Computed values

Crystal; Space group; Case; Method; Result
ordered MgSn0.5Si0.5N2; I-4, #82; (001) in-plane biaxial strain of -4.5%, no out-of-plane cell relaxation; vdW-DF2; calculated smallest direct gap 2.599 eV
scandium manganese platinum germanide Sc3Mn2PtGe3; Amm2, #38; moments aligned ferromagnetically; vdW-DF2; volume 17.8 Å³ per atom
ordered ZnPb2I5.5Br0.5; Pm, #6; -; rVV10; hole mass (harmonic mean over directions) 1.404 m_e
intermetallic Co8Pt; I4/mmm, #139; -; EAM (force field); "shear modulus (Hill average) 56.61 GPa; Young's modulus (Hill average) 153.7 GPa; elastic constant C11 282.8 GPa; elastic constant C12 95.06 GPa; elastic constant C13 161.9 GPa; elastic constant C33 215.9 GPa"